{"formula": "Hf3NbC2N2", "sg": "Pmm2", "xc": "DFT (PBEsol)", "volume [Å³ per atom]": 11.6}
{"formula": "CuAl2-type FeGe2", "case": "at 6 GPa", "xc": "DFT (PBEsol)", "volume [Å³ per atom]": 13.2}